Computed values

crystal  space group  theory  remark  surface energy [J/m2]
Bi4O3(BO3)2(111) slab  P21/c  r2SCAN meta-GGA  -  0.6
Fe13Ge2(801) slab  C2/m  r2SCAN meta-GGA  -  2.2
ErRhGe(201) slab  Pnma  r2SCAN meta-GGA  -  1.6
CeMg2Rh(110) slab  Cmcm  r2SCAN meta-GGA  -  1.2
Zr2W3Si4(111) slab  Pnma  r2SCAN meta-GGA  -  2.1
MnFe2Sn3(010) slab  Cmmm  r2SCAN meta-GGA  -  1.0
Cd3TeS2(132) slab  Fdd2  r2SCAN meta-GGA  -  0.4
BaCu2Zn3(10-11) slab  P6/mmm  r2SCAN+rVV10  perhaps lowered by a distortion  0.9